DFT results

Within r2SCAN+rVV10, pseudomorphic Os/Nb(110) (remark: this method missed its lab check on wetting; a stack has a lower form in a 2×2 cell) is found to have an energy per atom to add monolayer 1 from the unstrained bulk metal (negative if it wets) of 0.47 eV, an energy per atom to add monolayer 2 from the unstrained bulk metal of 0.94 eV, an energy per atom to add monolayer 3 from the unstrained bulk metal of 0.59 eV, a change in surface energy from the first monolayer, against the bulk metal of 0.98 J/m², a binding energy per atom of the first monolayer against free atoms (positive if bound) of 8.09 eV and an energy per atom to bury the first monolayer under the substrate's top layer of -0.40 eV. The etch step *AlCl + *Cl → AlCl2(g) (the Al is an adatom, and takes Cl from the terrace) on NiAl(110) surface carrying 6.5 Cl atoms per nm² on its terrace (periodic surface cell, 0.92 nm² in area) was studied in RPBE//r2SCAN+rVV10 (remark: not checked against measurements; the open-shell product is less sure), where its overall barrier (largest rise from any state to a later one, desorption included) equals 1.99 eV. The reaction MoO2Cl2 → MoO2Cl* + Cl* at a full inhibitor layer of (dimethylamino)trimethylsilane (bound by SiMe3(NMe2) → SiC5H14N* + ½ H2; 1.9 per nm²) on clean Ru(0001) surface (supercell area 1.57 nm², p_gas = 10 Pa) was studied in transition-state theory on r2SCAN+rVV10 (remark: not checked against measurements; a lower path may exist; from a constrained structure, not a true saddle; the inhibitors move aside, over an unknown barrier; the rate leaves out the wait in a deeper state, so may be far too fast; the top may be a constrained point on the way into the layer; with estimated vibrations), where its Arrhenius activation energy of the reaction from the adsorbed state (400 °C) equals 0.64 eV, its log10 of the prefactor of the reaction from the adsorbed state in s⁻¹ (400 °C) equals 13.1, its log10 of the rate constant of the reaction from the adsorbed state in s⁻¹ (400 °C) equals 8.3, its log10 of the reverse rate constant in s⁻¹ (400 °C) equals -5.1 and its log10 of the reaction probability per collision (400 °C) equals -0.4. An Al atom (bonded to 2 C and Cl, and to O of the surface) of intact adsorbed AlMe2Cl on bare amorphous Al2O3 (coverage 0.90 per nm²) was studied in PBEsol ΔSCF on r2SCAN+rVV10 geometries (remark: its lab check passed, but had no case like this; one small patch, and a learned potential made the glass; its calibration, in a metal, may not carry over; at best metastable, as a reacted form is lower), where its core-level Al 2p3/2 binding energy (from the vacuum level of the adsorbate-free surface, calibrated to one measured line) equals 79.01 eV. Within rev-vdW-DF2, Al(C2H5)I2_ads → Al(C2H5)I_ads + I_ads on aluminum-terminated Al3Ta(110) (remark: this method puts whole depositions too far uphill) is found to have a reaction energy (each species adsorbed separately) of 0.27 eV. Within DFT (r2SCAN), filled Re3B-type V3PN (remark: not checked against measurements) is found to have a ballistic conductance per area (across the (111) plane) of 0.705 ×10¹⁵ S/m² and a ballistic conductance per area (mean over all planes) of 0.650 ×10¹⁵ S/m². the SiClN(CH3)2* → N(CH3)2* + SiCl* step on the Si-terminated PtSi(011) surface, indexed with b < a < c was studied in r2SCAN+rVV10//rev-vdW-DF2 (remark: not checked against measurements), where its reaction energy (each species adsorbed separately) equals 0.12 eV. the reaction Al(CH3CH(CH2)CH3)(acac)* → Al(acac)* + CH3CH(CH2)CH3* on Al-terminated θ-CuAl2(001) (acac: acetylacetonate) was studied in harmonic transition-state theory on rev-vdW-DF2 (remark: this method missed its lab check on barriers), where its log10 of the forward rate constant in s⁻¹ (200 °C) equals -0.7, its log10 of the forward rate constant in s⁻¹ (300 °C) equals 2.0 and its log10 of the forward rate constant in s⁻¹ (400 °C) equals 3.8. Within optB88-vdW//rev-vdW-DF2, MoF6 adsorbed on CH3-precovered Mo(110) with 5.3 CH3 per nm² (slab area 1.12 × 10⁻¹⁴ cm² per cell) (remark: the same calculation in rev-vdW-DF2 missed its lab check on clean surfaces; it binds differently on the clean surface) is found to have a change in adsorption energy from the clean surface (positive if weaker) of -0.14 eV. A Zn atom (bonded to 4 O; to 5 O without the defect; 3.80 Å from the defect) at interstitial H (charge -1; as H on metal; nearest metals Zn at 1.7 Å, Ga at 1.8 Å, In at 2.6 Å, Ga at 3.2 Å and Zn at 3.2 Å) in amorphous In-Ga-Zn oxide (In:Ga:Zn = 3:1:2) was studied in DFT (r2SCAN) (remark: not checked against measurements; a learned potential made the glass; usually not the lowest form at this charge; without the cell's charged background, about 0.2 eV higher per unit of positive charge; with the core hole its sign may differ), where its initial-state Zn 1s binding-energy shift (relative to its element's mean in the defect-free film) equals -0.30 eV and its initial-state Zn 1s binding-energy shift (relative to the same atom without the defect) equals -0.05 eV. Within ωB97M-V/C-PCM//B3LYP-D4, the aqueous cleavage of the Si-H bond of Si(SiH3)(SnH3)(OH)-H (a cluster model of SiGeSn) by water (3 further explicit waters, in pure water, direct path with no adduct) (remark: this method missed its lab check) is found to have a Gibbs energy of the reactant complex relative to the separated reactants (25 °C) of 20.9 kJ/mol, a Gibbs energy of the transition state relative to the separated reactants (Si-O forms, Si-H breaks and 3 H transfers, 25 °C) of 117.7 kJ/mol and a Gibbs energy of the product complex relative to the separated reactants (25 °C) of -64.6 kJ/mol. the gas-phase reaction CoCl2(tmeda) + SiH4 → CoHCl(tmeda) + SiH3Cl (tmeda: tetramethylethylenediamine) was studied in PBE0-D3(BJ) (remark: not checked against measurements; oxidative addition wasn't searched), where its activation enthalpy at 298 K (one step, from separated reactants) equals 99.7 kJ/mol and its activation entropy at 298 K and 1 bar (one step, from separated reactants) equals -156 J/(mol K).